Q: What does PBEsol give for orthorhombic gadolinium orthochromite (remark: not the ground state)?
A: The max. atomic spin moment m$_{s}$ is 6.877 Bohr magnetons.